First-principles data

Crystal & Symmetry & Functional & Remark & Magnetic moment [μ_B/atom] & expt. \\
\hline
Cu2ZnSnTe3Se & Cm & DFT (r2SCAN) & - & 0.00 & - \\
LuAgSn & No. 189 & DFT (r2SCAN) & - & 0.00 & - \\
SrGa2Sb2O7 & R32 & DFT (r2SCAN) & - & 0.00 & - \\
DyCo4B & P6/mmm & DFT (r2SCAN) & 4f moments left out; the magnetic order is undecided & 0.74 & saturation moment per atom = 0.983 μB \\
BaCaSn & Pnma & hybrid DFT (HSE06) & - & 0.00 & - \\
ordered Mg0.8Cd0.2Te & No. 82 & r2SCAN+rVV10 & - & 0.00 & - \\
Sr2SnSe2S2 & No. 40 & r2SCAN+rVV10 & - & 0.00 & - \\
InAsS & No. 62 & rev-vdW-DF2 & - & 0.00 & - \\